Calculated properties

Within r²SCAN, C14 TiCr$_{2}$ in P6$_{3}$/mmc ((0001) biaxial strain, ε$_{∥}$ = -3%, ε$_{⊥}$ = 0) is found to have a mean nearest-neighbour distance of 2.471 Å, a minimum distance from Ti to its nearest neighbors of 2.759 Å and a longest Ti bond length in the first coordination shell of 2.950 Å.
Within r²SCAN, Zr2Te in P63/mmc (on the lattice of Ti2Te) is found to have a mean nearest-neighbour distance of 2.759 Å and an average Zr-site bond length (6 nearest neighbors) of 2.829 Å.
Ca$_{2}$Ag$_{2}$Bi$_{2}$Se$_{3}$S$_{3}$ in Pm (cell parameters taken from Sr$_{2}$Ag$_{2}$Bi$_{2}$Se$_{3}$S$_{3}$) was studied in r²SCAN, where its mean nearest-neighbour distance equals 2.761 Å and its average Ca-site bond length (10 nearest neighbors) equals 3.315 Å.
Within HSE06+D3, HfZrTiSe$_{6}$ in Cm (+2% strain along [100], no Poisson relaxation) is found to have a mean nearest-neighbour distance of 2.613 Å, a minimum distance from Zr to its nearest neighbors of 2.671 Å and a longest Zr bond length in the first coordination shell of 2.714 Å.
Ir2NiCu2Al5 in Cm (+3% biaxial strain in the (010) plane, other dimensions held) was studied in r²SCAN, where its mean nearest-neighbour distance equals 2.499 Å, its minimum distance from Cu to its nearest neighbors equals 2.549 Å and its longest Cu bond length in the first coordination shell equals 2.888 Å.
Lu2O3 in P-3m1 (on the lattice of Tb2O3) was studied in PBEsol, where its mean nearest-neighbour distance equals 2.271 Å and its average Lu-site bond length (7 nearest neighbors) equals 2.367 Å.
BaHfSb$_{2}$O$_{8}$ in C2/m (cell parameters taken from BaHfAs$_{2}$O$_{8}$) was studied in HSE06, where its mean nearest-neighbour distance equals 1.942 Å and its average Sb-site bond length (4 nearest neighbors) equals 1.863 Å.
SrNb$_{2}$O$_{6}$ (strontium metaniobate) in Pbcn (cell parameters taken from CaNb$_{2}$O$_{6}$) was studied in r²SCAN, where its mean nearest-neighbour distance equals 1.910 Å and its average Sr-site bond length (6 nearest neighbors) equals 2.452 Å.